Calculated properties

## Sc6SbAs2S3 [C2/m]
DFT-r2SCAN results
ε2^inter(0.5 eV): 31
ε2^inter(0.75 eV): 8.7
ε2^inter(1 eV): 5.1
ε2^inter(1.25 eV): 5.1
ε2^inter(1.5 eV): 5.7
ε2^inter(2 eV): 7.3

## Y4Pd2O [P21/m]
DFT-r2SCAN results
ε2^inter(3 eV): 6.7
ε2^inter(5 eV): 5.7

## Y2ThRu3 [P-3m1]
DFT-r2SCAN results
ε2^inter(3 eV): 15
ε2^inter(5 eV): 11

## YbCo2Si2 [I4/mmm]
DFT-r2SCAN results
ε2^inter(0.5 eV): 55
ε2^inter(0.75 eV): 45
ε2^inter(1 eV): 36
ε2^inter(1.25 eV): 26
ε2^inter(1.5 eV): 20
ε2^inter(2 eV): 14

## BaLa3Se4 [P63/mmc]
r2SCAN+rVV10 results
ε2^inter(0.5 eV): 37
ε2^inter(0.75 eV): 17
ε2^inter(1 eV): 7.6
ε2^inter(1.25 eV): 2.5
ε2^inter(1.5 eV): 1.8
ε2^inter(2 eV): 2.1

## Ba2CuAu3Bi4 [P-4m2]
r2SCAN+rVV10 results
ε2^inter(0.5 eV): 19
ε2^inter(0.75 eV): 21
ε2^inter(1 eV): 17
ε2^inter(1.25 eV): 17
ε2^inter(1.5 eV): 19
ε2^inter(2 eV): 18

## Ca2Au4Zn3Ge [P-4m2]
DFT-r2SCAN results
ε2^inter(0.5 eV): 91
ε2^inter(0.75 eV): 55
ε2^inter(1 eV): 51
ε2^inter(1.25 eV): 41
ε2^inter(1.5 eV): 35
ε2^inter(2 eV): 17

## SrRu2Si2 [Fddd]
DFT-r2SCAN results
ε2^inter(0.5 eV): 46
ε2^inter(0.75 eV): 22
ε2^inter(1 eV): 27
ε2^inter(1.25 eV): 20
ε2^inter(1.5 eV): 16
ε2^inter(2 eV): 15